Computed values

r²SCAN+rVV10 gives PtS2 in P63mc a hole mass in the heaviest direction of 2.36 mₑ, a holes' distance to the next band at their edge of 0.32 eV, an electrons' least distance to the next band, among the states near their edge of 0.80 eV, a holes' least distance to the next band, among the states near their edge of 0.00 eV and a complexity factor of the holes of 8.6.